DFT results

| Compound | Space group | Method | Result |
|---|---|---|---|
| ScWC2 | R-3m | r²SCAN | energy of formation -0.48 eV/atom |
| MgNiSi2 | Cmcm | r²SCAN | field gradient Vzz (Mg) -1.77 ×10²¹ V/m²; field gradient's asymmetry (Mg) 0.98; quadrupole coupling size (Mg) 8.50 MHz; highest NQR line (Mg) 2.25 MHz; field gradient Vzz (Ni) -0.37 ×10²¹ V/m²; field gradient's asymmetry (Ni) 0.52 |
| Ca2NiCu3Ge4 | P-4m2 | r²SCAN | plasma frequency 5.52 eV; rms Fermi velocity 6.68 ×10⁵ m/s; resistivity times mean free path 11.3 ×10⁻¹⁶ Ω m²; lowest plasma frequency 4.05 eV; highest plasma frequency 6.12 eV; resistivity times mean free path along best axis 9.29 ×10⁻¹⁶ Ω m² |
| Ni(SO4)2 | C2/m | r2SCAN+U+rVV10 | elastic constant (C11) 18.6 GPa; elastic constant (C12) 14.6 GPa; elastic constant (C13) 4.8 GPa; elastic constant (C22) 18.5 GPa; elastic constant (C23) 7.3 GPa; elastic constant (C33) 99.1 GPa |
| NaMnPaS4 | Imma | r²SCAN | electron density of states mass 12 m_e; effective density of conduction states at 300 K 1.1e+21 per cm³; distance to the next conduction band of its spin 0.00 eV; hole mass 2.1 m_e; hole density of states mass 4.1 m_e; effective density of valence states at 300 K 2.1e+20 per cm³ |
| Na3Ho2SbSe6 | C2/m | r2SCAN+rVV10 shifted to the HSE06 gap | refractive index at long wavelengths 2.66; electronic permittivity 7.08; refractive index at 589 nm 2.94; birefringence at long wavelengths 0.213; birefringence at 589 nm 0.317; Abbe number 6.6 |
| GaPO2S2 | P1 | r2SCAN with spin–orbit coupling | valence spin splitting 0.00 meV; conduction spin splitting 7 meV |
| Ba3PtP | P21/c | HSE | computed band gap 0.00 eV |
| RhUS3 | Pnma | r²SCAN | permittivity at 633 nm (ε1) 6.8; permittivity at 633 nm (ε2) 12 |
| Sr3Ti2RuO9 | P-3m1 | r²SCAN | computed whole band gap of the insulating spin 2.24 eV |
| CdCoP4O12 | C2/c | r2SCAN+U | field gradient Vzz (Cd) 3.44 ×10²¹ V/m²; field gradient's asymmetry (Cd) 0.82; field gradient Vzz (Co) -9.16 ×10²¹ V/m²; field gradient's asymmetry (Co) 0.87; quadrupole coupling size (Co) 93.0 MHz; highest NQR line (Co) 18.3 MHz |
| Li3NpSe4 | P2/c | r²SCAN | electron density of states mass 5.5 m_e; effective density of conduction states at 300 K 3.3e+20 per cm³; distance to the next conduction band of its spin 0.00 eV; hole mass 2.2 m_e; hole density of states mass 3.0 m_e; effective density of valence states at 300 K 1.3e+20 per cm³ |
| Sr2BiFeO6 | Fm-3m | r2SCAN+U | nearest neighbours (Fe–O) 1.98 Å; nearest neighbours (Bi–O) 2.07 Å; nearest neighbours (Sr–O) 2.87 Å |
| Fe6Ge2P | P-62m | r²SCAN | resistivity times mean free path along worst axis 17.8 ×10⁻¹⁶ Ω m²; spin polarisation of current 41 % |
| Hf6ON | R-3 | r²SCAN | permittivity at 633 nm (ε1) 3.5; permittivity at 633 nm (ε2) 18 |
| MgAu2F12 | C2/c | r2SCAN shifted to the HSE06 gap | onset of direct absorption at 1 per μm 4.31 eV; computed onset above band gap 0.19 eV; onset of direct absorption at 10 per μm 4.49 eV; direct absorption at 589 nm 0.00 per μm; efficiency of an ideal solar cell 0.5 μm thick by direct absorption 0.0 % |